DFT-r2SCAN predicts that Zn substituting for Ru in amorphous Ru50Ta50 (mean over sites) (remark: a learned potential made the glass) has a QB(Zn) of -0.20 e, an atomic volume of Zn from Bader analysis of 12.7 Å^3, a Zn magnetic moment of 0 μ_B and a distance between Zn and the closest atom of 2.51 angstrom.
DFT-r2SCAN gives N_{Se}-H_{i} in zinc-blende ZnSe (charge 0, atom: Zn with 1 N at 1.99 Å and 3 Se at 2.48 to 2.54 Å, 2.0 Å from the defect) a net Bader charge on Zn in the ground state of 0.92 e and a change in Zn Bader charge relative to the perfect crystal of 0.11 e.